First-principles data

* ordered In$_{0.5}$Al$_{0.5}$N (R3m), (0001) biaxial strain, ε = +1.6%: revPBE+D3(BJ) orientationally averaged effective hole mass (harmonic average) 0.352 mₑ, strain energy 6.233 meV/atom, ⟨σ$_∥$⟩ (tension positive) 5.016 GPa
* Ba$_2$NCl (R-3m): PBEsol orientationally averaged effective hole mass (harmonic average) 1.563 mₑ
* ordered AlAs$_{0.5}$Sb$_{0.5}$ (P-4m2), pressure: 4 GPa: r2SCAN orientationally averaged effective hole mass (harmonic average) 0.239 mₑ
* cubic BAs (F-43m), (001) biaxial strain, ε = -2.4%: PBE+D3 orientationally averaged effective hole mass (harmonic average) 0.228 mₑ, strain energy 15.97 meV/atom, ⟨σ$_∥$⟩ (tension positive) -8.031 GPa
* rosiaite (PbSb$_2$O$_6$), (0001) biaxial strain, ε = +2%: LDA orientationally averaged effective hole mass (harmonic average) 0.699 mₑ
* ordered KI$_{0.5}$Cl$_{0.5}$ (P4/mmm): PBEsol orientationally averaged effective hole mass (harmonic average) 1.048 mₑ, shear modulus (VRH average) 7.34 GPa, Hill-averaged Young's modulus 18.76 GPa, frequency of the highest optical mode at Γ in the computed cell 149.1 cm⁻¹, ΔH$_{mix}$ relative to KCl (Fm-3m) and KI (Fm-3m) 51.17 meV/atom, Poisson's ratio from the Hill-averaged bulk and shear moduli 0.278
* KNa$_2$CuO$_2$ (I4mm), pressure: 8 GPa: LDA (remark: doubtful) orientationally averaged effective hole mass (harmonic average) 2.194 mₑ
* zinc-blende GaP (F-43m), -1% biaxial strain in the (001) plane: r2SCAN orientationally averaged effective hole mass (harmonic average) 0.230 mₑ, strain energy 1.950 meV/atom, ⟨σ$_∥$⟩ (tension positive) -1.567 GPa [experimental value: unstrained GaP (F-43m): hole mass 0.6 m_e (weighted average)]
* half-Heusler TiNiSn (F-43m), pressure: 5 GPa: MS2 orientationally averaged effective hole mass (harmonic average) 0.868 mₑ
* w-BN (P63mc), -0.8% biaxial strain in the (11-20) plane: PBE orientationally averaged effective hole mass (harmonic average) 0.693 mₑ
* HfSiC$_2$ (P3m1), ε$_{biax}$ = +1.6% in the (0001) plane, all other strains zero: PBEsol (remark: doubtful) orientationally averaged effective hole mass (harmonic average) 1.898 mₑ
* BeZnS2 (P3m1), -1% uniaxial strain along [0001]: PBEsol orientationally averaged effective hole mass (harmonic average) 0.558 mₑ, shear modulus (VRH average) 44.21 GPa, Hill-averaged Young's modulus 113.6 GPa, second-order elastic constant C$_{11}$ 143.1 GPa, second-order elastic constant C$_{12}$ 59.04 GPa
* B3 AlAs: PBEsol orientationally averaged effective hole mass (harmonic average) 0.230 mₑ, shear modulus (VRH average) 39.41 GPa, Hill-averaged Young's modulus 100.1 GPa, second-order elastic constant C$_{11}$ 107.8 GPa, second-order elastic constant C$_{12}$ 54.60 GPa, second-order elastic constant C$_{44}$ 51.27 GPa [experimental value: shear modulus 42.4 GPa, Young's modulus 116 GPa, C11 119.3 GPa (zinc blende, 300 K), C12 57 GPa, C44 57 GPa (zincblende, 298 K)]
* zinc-blende CdTe (F-43m): r2SCAN orientationally averaged effective hole mass (harmonic average) 0.206 mₑ [experimental value: hole mass 0.63 m_e]
* InBN$_2$ (P-4m2): LDA orientationally averaged effective hole mass (harmonic average) 0.330 mₑ
* ordered Cd$_{0.5}$Zn$_{0.5}$S (P-4m2): MS2 orientationally averaged effective hole mass (harmonic average) 0.368 mₑ
* zinc-blende Si$_{0.5}$Ge$_{0.5}$, pressure: 0.5 GPa: GFN1-xTB (tight binding) orientationally averaged effective hole mass (harmonic average) 0.210 mₑ
* wurtzite AlN: PBE orientationally averaged effective hole mass (harmonic average) 0.649 mₑ
* α-Zr$_2$N$_2$S, (0001) biaxial strain, ε = +2%: mBJ orientationally averaged effective hole mass (harmonic average) 0.536 mₑ
* omeiite (OsAs$_2$): rSCAN orientationally averaged effective hole mass (harmonic average) 1.060 mₑ
* ordered Sc$_{0.5}$In$_{0.5}$N (P4/nmm), (2,2) superlattice: PBEsol orientationally averaged effective hole mass (harmonic average) 0.500 mₑ, shear modulus (VRH average) 122.1 GPa, Hill-averaged Young's modulus 302.8 GPa, Poisson's ratio from the Hill-averaged bulk and shear moduli 0.240, longitudinal sound speed in the polycrystalline material 7.373 km s⁻¹, shear sound speed (polycrystalline) 4.312 km s⁻¹
* CaMoO$_4$ (I4$_1$/a), in the unit cell of SrMoO$_4$: PBEsol orientationally averaged effective hole mass (harmonic average) 2.450 mₑ
* ordered In$_{0.5}$Ga$_{0.5}$BN$_2$ (I-4): mBJ orientationally averaged effective hole mass (harmonic average) 1.226 mₑ
* ScAgSe$_2$ (P-3m1), ε$_{biax}$ = +1.5% in the (0001) plane, all other strains zero: rev-vdW-DF2 orientationally averaged effective hole mass (harmonic average) 0.274 mₑ, strain energy 4.561 meV/atom, ⟨σ$_∥$⟩ (tension positive) 2.170 GPa